When AsS2 (C2/m) is calculated with PET-OMat-S (machine-learned potential) (remark: doubtful: it includes the strain energy of another functional's geometry), the energy of formation is -0.02 eV/atom.
When LaGeTeO6 (P312, No. 149) is calculated with r2SCAN meta-GGA, the energy of formation is -2.08 eV/atom.
When MnSiN2 (P6_3/mmc, No. 194) is calculated with r2SCAN meta-GGA (remark: not the ground state), the energy of formation is -0.31 eV/atom.
We ran WC on In3AsS3 (P2_1/m, No. 11) (remark: doubtful: it includes the strain energy of another functional's geometry) and found that its energy of formation is -0.39 eV/atom.
When Sn2GeSe3 (C2/c, No. 15) is calculated with SevenNet-0 (machine-learned potential), the energy of formation is -0.36 eV/atom.
When Y2Ag2Al3 (C2/m) is calculated with HSE06 hybrid DFT, the energy of formation is -0.45 eV/atom.
When C17H10N5O8Se4 (P-1) is calculated with DFT-LDA (remark: doubtful: it includes the strain energy of another functional's geometry), the energy of formation is -0.17 eV/atom.
We ran HSE06 hybrid DFT on MgHg4S5 (P3m1) (P3m1 order with 20% unlike pairs) (remark: doubtful: two programs disagree under PBEsol) and found that its energy of formation is -0.48 eV/atom.
When CuBaO2 (Cmmm, No. 65) is calculated with SevenNet-l3i5 (machine-learned potential), the energy of formation is -1.55 eV/atom.
We ran DFT (PBEsol) on Co3Fe2Ni3 (Pm, No. 6) (remark: doubtful: the run may have ended in a false, metastable or unconverged electronic or spin state) and found that its energy of formation is 0.05 eV/atom.
We ran SevenNet-l3i5 (machine-learned potential) on CoPt2Sc (P4/mmm, No. 123) and found that its energy of formation is -0.81 eV/atom.
When Al2Cu3Co2Nb (P3m1, No. 156) is calculated with SevenNet-0 (machine-learned potential), the energy of formation is -0.19 eV/atom.
We ran revTPSS on GaBAs2 (R3m, No. 160) and found that its energy of formation is 0.04 eV/atom.
When AuK2Rb3Sb2 (R-3m, No. 166) is calculated with DFT (PBEsol), the energy of formation is -0.46 eV/atom.
When PbHgLa (P6_3mc, No. 186) is calculated with LAK, the energy of formation is -0.34 eV/atom.
We ran HSE06 hybrid DFT on TiLa2CaP4 (P2/m, No. 10) (remark: doubtful: it includes the strain energy of another functional's geometry) and found that its energy of formation is -1.34 eV/atom.